First-principles data

compound, space group, case, theory, CBM depth below vacuum [eV], expt.
Al2 Ga1 In2 P5, No. 8, "(010) slab, slab thickness = 6.0 Å", DFT (PBE), 4.8, -
Li3 N1, No. 191, "(10-10) slab, slab thickness = 12.5 Å", r²SCAN+D3(BJ), 1.6, -
B1 N1, No. 216, "(110) slab, slab thickness = 6.4 Å", r2SCAN meta-GGA, 4.0, "B1 N1 (cubic, F-43m): electron affinity = -0.3 eV"
FePS3, -, "neutral P vacancy in a sheet, 30-atom cell", DFT (PBEsol), 4.9, -
Si2 Sn1, No. 141, "(100) slab, H-passivated thin film, t = 6.1 Å", DFT (PBEsol), 3.7, -
SnPtS2Se2, P2/m, "sheet, 1 layer", PBE+D3(BJ), 4.7, -
α-quartz SiO2, No. 152, "(0001) slab, slab thickness = 9.1 Å", DFT-LDA, 5.0, SiO2 (amorphous): electron affinity = 0.9 eV (298 K)
Pb2 S2 Sn1 Te1, No. 156, "(11-20) slab, slab thickness = 8.7 Å", DFT (PBE), 3.5, -
orthorhombic Ta3N5, -, "(001) slab, slab thickness = 10.2 Å", HSE06@PBE, 3.0, -
wurtzite AgBr, P63mc, "(11-20) surface, 13.1 Å film", r2SCAN meta-GGA, 4.5, AgBr (Fm-3m): electron affinity = 3.5 eV (approximate value)
YAlInN3, P3m1, "(11-20) surface, 8.1 Å film", DFT (PBE), 2.8, -
Cd1 Pb1 S1 Te1, No. 160, "(11-20) slab, slab thickness = 8.5 Å", DFT (PBE), 3.5, -